{"compound": "AlZnNb4C2", "space_group": "P-6m2", "system": "substitutional O on the C site, 1 of 8 replaced", "method": "PBEsol", "ΔE_sub [eV]": -1.46}
{"compound": "In4Ni2Sc3", "space_group": "P-6", "system": "substitutional Pb on the In site (11-fold site), 1 of 12 replaced", "method": "rev-vdW-DF2", "remark": "doubtful: it includes the strain energy of another functional's geometry", "ΔE_sub [eV]": 0.55}
{"compound": "MoWZr2S8", "space_group": "Pm", "system": "substitutional Nb on the Zr site (site 2 of 2), 1 of 8 replaced", "method": "r2SCAN+D3(BJ)", "ΔE_sub [eV]": 0.57}
{"compound": "Cu2Rh4Sc2B", "space_group": "I4/mmm", "system": "substitutional Al on the B site, 1 of 4 replaced", "method": "r²SCAN", "ΔE_sub [eV]": 1.57}
{"compound": "Al2GaSc4N7", "space_group": "Cm", "system": "substitutional Pb on the Sc site (site 3 of 4), 1 of 12 replaced", "method": "r2SCAN+SOC", "remark": "doubtful: it includes the strain energy of another functional's geometry", "ΔE_sub [eV]": 8.63}
{"compound": "ZnGeO3", "space_group": "Pnma", "system": "substitutional As on the Zn site, 1 of 8 replaced", "method": "PET-OMAD-S (machine-learned potential)", "ΔE_sub [eV]": 2.46}
{"compound": "GaRbSbH", "space_group": "P3m1", "system": "substitutional Te on the Sb site, 1 of 9 replaced", "method": "LDA", "remark": "doubtful: it includes the strain energy of another functional's geometry", "ΔE_sub [eV]": 0.02}
{"compound": "Pt5PbSi", "space_group": "P4/mmm", "system": "Bi substituting for Si, 1 in 4", "method": "r2SCAN+SOC", "ΔE_sub [eV]": 3.90}
{"compound": "gamma′-Co3Ta", "system": "substitutional Mn on the Ta site, 1 of 8 replaced", "method": "r²SCAN", "ΔE_sub [eV]": 0.35}
{"compound": "SnCdGeO4", "space_group": "Pmc21", "system": "substitutional Al on the Ge site, 1 of 4 replaced", "method": "HSE06", "remark": "doubtful: it includes the strain energy of another functional's geometry", "ΔE_sub [eV]": -3.28}
{"compound": "MoHfGe", "space_group": "P31m", "system": "substitutional Zr on the Hf site, 1 of 9 replaced", "method": "PET-OMAD-S (machine-learned potential)", "ΔE_sub [eV]": -0.13}
{"compound": "AlIn4P3Sb2", "space_group": "I-4m2", "system": "substitutional Ge on the Sb site, 1 of 6 replaced", "method": "r²SCAN", "ΔE_sub [eV]": 0.84}
{"compound": "ZrCo2Si2", "space_group": "I4/mmm", "system": "substitutional Be on the Co site, 1 of 10 replaced", "method": "MACE-MPA-0 (machine-learned potential)", "ΔE_sub [eV]": 0.89}
{"compound": "Hf5SnSb2", "space_group": "C2/c", "system": "Al substituting for Sn, 1 in 4", "method": "MS-PBEl", "remark": "doubtful: it includes the strain energy of another functional's geometry", "ΔE_sub [eV]": -0.51}
{"compound": "LiH2OCl", "space_group": "Pmma", "system": "substitutional F on the O site, 1 of 8 replaced", "method": "BEEF-vdW", "remark": "doubtful: it includes the strain energy of another functional's geometry", "ΔE_sub [eV]": 4.24}
{"compound": "H2MnPCO6", "space_group": "C2/m", "system": "substitutional Si on the P site, 1 of 4 replaced", "method": "PBEsol", "ΔE_sub [eV]": -0.65}